Simulation summary

Within optB86b-vdW+U, chromium at the hafnium position (CrHf) in 1T-HfS2 (substitution level 1/9) (remark: doubtful: the moment doesn't fit the electron count, so bands are partly filled on this k-mesh) is found to have a cell spin magnetic moment of 2.914 μB and a highest spin moment of any atom of 3.098 μB.

Within r²SCAN+D3(BJ), a neutral sulfur monovacancy (VS) (site 1 of 4) in HfSn3S4Se4 (space group P3m1) (36-atom supercell) (remark: doubtful: the moment doesn't fit the electron count, so bands are partly filled on this k-mesh) is found to have a cell spin magnetic moment of 1.339 μB and a highest spin moment of any atom of 0.277 μB.